According to HSE06-D3(BJ)//r2SCAN+rVV10, the reaction Ga* + 3 F* + 2 Al(CH3)3(g) → Ga vacancy + GaF(CH3)2(g) + 2 AlF(CH3)2(g) at a top Ga atom (originally bonded to 3 F and 2 O) on fluorinated (010)-oriented beta-phase Ga2O3, fluorine areal density 11.6×10¹⁴ cm⁻² (1.37 nm² slab cell) (remark: r2SCAN+rVV10 missed its lab check on which materials etch; the surface is metastable, as it has a lower form) has a ΔE_rxn per atom removed (overall reaction) of 1.69 eV.